Calculated properties

| Formula | Space group | Case | Functional | Remark | Result | lab value |
|---|---|---|---|---|---|---|
| AgHg2BSe4 | I-4 | (100) surface, 11.5 Å film | HSE12 | - | calculated lowest direct band-gap energy E_dir 1.589 eV | - |
| orthorhombic InGaSSe | Pmn21, #31 | (100) surface, film thickness 9.7 Å | HSE06 | - | calculated lowest direct band-gap energy E_dir 1.846 eV | - |
| hexagonal Ca2Zn2SiGe | P-6m2, #187 | (11-20) surface, film thickness 8.4 Å | LDA | - | calculated lowest direct band-gap energy E_dir 0.251 eV | - |
| trigonal SrCa2N2 | P-3m1, #164 | (11-20) surface, film thickness 5.9 Å | r2SCAN+rVV10 | - | calculated lowest direct band-gap energy E_dir 0.774 eV | - |
| tetragonal NaLiSeO4 | I-4, #82 | (100) surface, film thickness 13.2 Å | r2SCAN+D3(BJ) | - | calculated lowest direct band-gap energy E_dir 4.612 eV | - |
| monoclinic SnGeBi2Se5 | Cm, #8 | - | HSE06 | - | calculated lowest direct band-gap energy E_dir 0.658 eV | - |
| tetragonal GaGe2Sb | I-42d, #122 | (110) surface, film thickness 4.2 Å | r2SCAN+SOC | doubtful: the gap is so narrow that the bands may be crossed or inverted | calculated lowest direct band-gap energy E_dir 0.281 eV | - |
| BeAg2SnS4 | I-42m | - | HSE06 | - | calculated lowest direct band-gap energy E_dir 1.513 eV; hole effective mass (harmonic mean over directions) 0.450 mₑ | - |
| orthorhombic HgZn2SSe2 | Imm2, #44 | (010) surface, film thickness 8.1 Å | HISS | - | calculated lowest direct band-gap energy E_dir 2.249 eV | - |
| hexagonal lithium arsenide | P63/mmc, #194 | (0001) surface, film thickness 7.8 Å | rev-vdW-DF2 | - | calculated lowest direct band-gap energy E_dir 1.060 eV | - |
| Sr4CaTe5 | I4/mmm | (110) surface, 13.1 Å film | PBEsol | - | calculated lowest direct band-gap energy E_dir 1.688 eV | - |
| hexagonal Ba3RhC3N3 | P63/m, #176 | - | HISS | - | calculated lowest direct band-gap energy E_dir 1.609 eV | - |
| hexagonal Cd3SSeTe | P63mc, #186 | (10-10) surface, film thickness 11.3 Å | HSE06 | - | calculated lowest direct band-gap energy E_dir 1.603 eV | - |
| CuBSSe | Cc | - | HSE06 | - | calculated lowest direct band-gap energy E_dir 2.372 eV | - |
| CdSn4Se5 | I4/mmm | (110) surface, 11.8 Å film | HSE06 | - | calculated lowest direct band-gap energy E_dir 1.213 eV | - |
| monoclinic FeAs4 | C2/m, #12 | - | HSE06 | doubtful | calculated lowest direct band-gap energy E_dir 0.984 eV | - |
| orthorhombic magnesium orthogermanate | Pbam, #55 | (010) surface, film thickness 18.0 Å | HSE06 | - | calculated lowest direct band-gap energy E_dir 5.155 eV | Mg2GeO4 (spinel, Fd-3m): optical gap = 5.1 eV (film, spectroscopic ellipsometry) |
| InGaPAs | Pmm2 | (100) surface, 10.1 Å film | optPBE-vdW | - | calculated lowest direct band-gap energy E_dir 0.857 eV | - |
| monoclinic KTlO | C2/m, #12 | (010) surface, film thickness 5.4 Å | HSE06 | - | calculated lowest direct band-gap energy E_dir 1.526 eV | - |
| monoclinic antimony(III) sulfide | P21/c, #14 | - | HISS | - | calculated lowest direct band-gap energy E_dir 2.885 eV | Sb2S3 (Pnma): smallest direct gap = 1.72 eV (single crystal, optical absorption) |
| orthorhombic germanium(II) oxide | Imm2, #44 | 2D form, thickness of 4 layers | HSE06 | - | calculated lowest direct band-gap energy E_dir 3.398 eV; hole effective mass (harmonic mean over directions) 3.111 mₑ | - |
| orthorhombic Tl2PdClBr3 | Amm2, #38 | (010) surface, film thickness 15.2 Å | optB88-vdW | - | calculated lowest direct band-gap energy E_dir 1.082 eV | - |
| Sb2STe2 | R-3m | - | HSE06+D3 | - | calculated lowest direct band-gap energy E_dir 0.389 eV; hole effective mass (harmonic mean over directions) 0.119 mₑ | - |
| tetragonal Al2SiS | I-42d, #122 | (110) surface, film thickness 3.9 Å | HISS | - | calculated lowest direct band-gap energy E_dir 2.338 eV | - |